cubic ScNbRuRh (space group F-43m) / r²SCAN / DOS within ~0.4 eV of EF: 0.784 states/eV per atom
HfZr3P4 (space group P3m1), neutral P interstitial, 32-atom cell / GGA-PBEsol / DOS within ~0.4 eV of EF: 0.409 states/eV per atom
6H-BaRuO3 (space group P63/mmc), Fe substituting for Ru (site 2 of 2), 1 in 6 / TASK / DOS within ~0.4 eV of EF: 0.311 states/eV per atom / degree of spin polarisation around EF: -10.55 % / total magnetization of the cell: 8.02 μ_B / largest atomic spin magnetic moment: 4.015 μ_B
rhombohedral ordered AlAs0.5Sb0.5 (space group R-3m), Sb-site Sn, on 1 of 13 sublattice sites / HSE06 / DOS within ~0.4 eV of EF: 0.273 states/eV per atom